[r²SCAN+rVV10] otherwise H-terminated Ge(001)-2×1, gain peak (mostly the Ge-H stretch of GeH bonded to two Ge) in the infrared difference spectrum (after less before, reacting groups only, field normal to the surface, 20 cm-1 line width) of the step GeH3* → GeH* + H2(g) (at the two atoms of one dimer (Ge-GeH3 and Ge-H)), cell area 2.6 nm² (remark: the product may have lower forms): ω_harm = 1812 1/cm